Computed values

Calculations on the Si<sub>Zr</sub>–C<sub>O</sub> complex in monoclinic ZrO<sub>2</sub> (charge +3, at a 3-fold site of O, C1 symmetry, local vibrational mode: the 2nd highest of 3, mainly a stretch of O-C) with PBEsol at r2SCAN's lattice (remark: its lab check passed, but had no case like this) yield an ω<sub>harm</sub> of 1096 cm⁻¹. With r2SCAN+rVV10//rev-vdW-DF2, we obtain for Ni(CH2CHCH2)2 adsorbed on Ni/Si-terminated NiSi(111) precovered with 5.2 CH3 per nm² (1.16 nm² cell) (remark: the same calculation in rev-vdW-DF2 missed its lab check on clean surfaces; it binds differently on the clean surface) an adsorption energy relative to that on the clean surface (positive = destabilized) of 3.01 eV.